{"compound": "VCo3Ni4", "space_group": "I4/mmm, #139", "method": "PBEsol", "incompressibility [GPa]": 240}
{"compound": "(110)-oriented V9Mo2 surface", "space_group": "C2/m, #12", "system": "11.9 Å thick film", "method": "HSE06", "density of states within about 0.2 eV of the Fermi energy [states/eV per atom]": 0.892}
{"compound": "TaW2Mo", "space_group": "Immm, #71", "system": "neutral W_Ta defect, 36-atom cell, μi = μi(pure element)", "method": "N12", "remark": "doubtful: it includes the strain energy of another functional's geometry", "defect formation enthalpy ΔHf [eV]": 0.36}
{"compound": "Ta5Cu4Ge4", "space_group": "I4/m, #87", "method": "PET-OMat-S (machine-learned potential)", "incompressibility [GPa]": 176}
{"compound": "SrCa4S5", "space_group": "C2/m, #12", "system": "neutral Vac_S defect (next to 5 Ca and 1 Sr), 30-atom cell, μi = μi(pure element)", "method": "r2SCAN", "defect formation enthalpy ΔHf [eV]": 5.41}
{"compound": "ZrCoSi3", "space_group": "Cmmm", "system": "(100) surface, 5.7 Å film", "method": "r2SCAN", "average nearest-neighbour interatomic distance [Å]": 2.333, "z_max − z_min of the slab's atomic positions [Å]": 4.071, "min. internuclear distance [Å]": 2.153}
{"compound": "Mn2GeO4", "system": "(010) film, about 14 Å thick, with Co for the outermost Mn", "method": "HSE06", "net spin moment [μB per atom]": 1.24}
{"compound": "TaSe2 (tantalum(IV) selenide)", "space_group": "P-6m2, #187", "system": "Ge_Se defect (site 1 of 4), site fraction 1/24", "method": "r2SCAN+D3(BJ)", "a [Å]": 3.472, "c-axis length [Å]": 25.38, "average bond length at the dopant site (3 nearest neighbors) [Å]": 2.559, "volumetric strain based on volume per atom [%]": 0.277}
{"compound": "Ca2YAu3", "space_group": "Cmmm", "method": "PBEsol", "density of states within about 0.4 eV of the Fermi energy [states/eV per atom]": 0.588}
{"compound": "(100)-oriented In2AsSb surface", "space_group": "P4/nmm, #129", "system": "8.5 Å thick film", "method": "HISS", "remark": "doubtful", "density of states within about 0.2 eV of the Fermi energy [states/eV per atom]": 0.276}
{"compound": "HfMo2CrN4", "space_group": "Pm, #6", "system": "neutral Cr_Hf defect (site 2 of 2), supercell size: 32 atoms", "method": "HSE06", "total magnetic moment per cell [Bohr magnetons]": 0.445, "maximum atom-resolved spin moment [Bohr magnetons]": 2.579}
{"compound": "Cu2C2N2SeS", "space_group": "Pm, #6", "method": "HISS+SOC", "remark": "doubtful: it includes the strain energy of another functional's geometry", "mixing energy relative to CuCNS and CuCNSe in the R3m structure [meV per atom]": 1.817}
{"compound": "BeCdZn2S4", "space_group": "R3m, #160", "system": "neutral Cu_i defect, 32-atom cell, μi = μi(pure element)", "method": "SevenNet-l3i5 (machine-learned potential)", "defect formation enthalpy ΔHf [eV]": 1.04}
{"compound": "Sb4As2S3Se6", "space_group": "P-1", "method": "r2SCAN+D3(BJ)", "average nearest-neighbor distance around As (CN = 6) [Å]": 2.762}
{"compound": "SiAs (silicon monoarsenide)", "system": "two-dimensional (2D) nanosheet", "method": "HSE06", "ionization potential (IP) [eV]": 5.91}
{"compound": "KCd2F5", "space_group": "Immm, #71", "system": "neutral Vac_F defect (3-fold site), 32-atom cell, μi = μi(pure element)", "method": "HSE06", "remark": "doubtful: it includes the strain energy of another functional's geometry", "defect formation enthalpy ΔHf [eV]": 5.08}
{"compound": "TaNb2Ge6", "space_group": "C222", "system": "(001) surface, 6.7 Å film", "method": "BEEF-vdW", "remark": "doubtful: it includes the strain energy of another functional's geometry", "surface energy [J/m²]": 1.79}
{"compound": "CaAl2Si2", "space_group": "P6_3/mmc, #194", "system": "neutral Vac_Si defect, supercell size: 30 atoms", "method": "LDA", "density of states within about 0.4 eV of the Fermi energy [states/eV per atom]": 0.256}
{"compound": "TiSnPt2Se8", "space_group": "C2/m, #12", "system": "neutral Vac_Se defect (site 4 of 4), 24-atom cell, μi = μi(pure element)", "method": "rev-vdW-DF2", "remark": "doubtful: it includes the strain energy of another functional's geometry", "defect formation enthalpy ΔHf [eV]": 1.10}
{"compound": "Sr3PtSn3", "space_group": "P-1, #2", "system": "Ca_Sr defect (15-fold site), site fraction 1/12", "method": "PBEsol", "substitutional energy [eV]": 0.01}
{"compound": "ScTi3In3", "space_group": "P6_3/m, #176", "method": "MS0", "remark": "doubtful: it includes the strain energy of another functional's geometry", "ΔHf [eV/atom]": -0.27}
{"compound": "(11-20)-oriented BaCdOS surface", "space_group": "P6_3mc, #186", "system": "10.4 Å thick film", "method": "PBEsol+D3", "remark": "doubtful: it includes the strain energy of another functional's geometry", "surface energy [J/m²]": 0.80}
{"compound": "BaIr2In5", "space_group": "Immm", "system": "(010) surface, 11.8 Å film", "method": "r2SCAN", "average nearest-neighbour interatomic distance [Å]": 2.749, "z_max − z_min of the slab's atomic positions [Å]": 10.74, "min. internuclear distance [Å]": 2.576}
{"compound": "W2Mo3S6Se4", "space_group": "Cm, #8", "method": "rVV10", "incompressibility [GPa]": 54}
{"compound": "In5GaN4As2", "space_group": "P1, #1", "system": "Sn_As defect (next to 1 Ga and 3 In), site fraction 1/4", "method": "r2SCAN", "density of states within about 0.4 eV of the Fermi energy [states/eV per atom]": 0.072}
{"compound": "SnGe2", "space_group": "C2/m", "method": "EV93", "theoretical band gap Eg [eV]": 0.00}
{"compound": "HgZnSeTe", "space_group": "P3m1", "system": "(11-20) surface, 4.3 Å film", "method": "r2SCAN", "electron affinity χ [eV]": 3.56}
{"compound": "L12 AuCu3", "space_group": "Pm-3m", "system": "Ca substituting for Au, 1 in 8", "method": "HSE06", "density of states within about 0.4 eV of the Fermi energy [states/eV per atom]": 0.244}
{"compound": "Ru12AlGa2", "space_group": "I4/m, #87", "method": "SOGGA", "ΔHf [eV/atom]": 0.00}
{"compound": "CdZn5Se4Te2", "space_group": "P31m, #157", "method": "Stillinger-Weber (force field)", "incompressibility [GPa]": 70}
{"compound": "Sc6AsS5", "space_group": "C2/m", "system": "(010) surface, 5.5 Å film", "method": "r2SCAN", "average nearest-neighbour interatomic distance [Å]": 2.541, "z_max − z_min of the slab's atomic positions [Å]": 3.802, "min. internuclear distance [Å]": 2.439}
{"compound": "La2FeGe4", "space_group": "Amm2, #38", "system": "neutral Vac_Ge defect (site 4 of 4), supercell size: 35 atoms", "method": "PBEsol", "density of states within about 0.4 eV of the Fermi energy [states/eV per atom]": 0.713, "near-EF spin polarization [%]": -12.28, "total magnetic moment per cell [Bohr magnetons]": 7.577, "maximum atom-resolved spin moment [Bohr magnetons]": 1.667}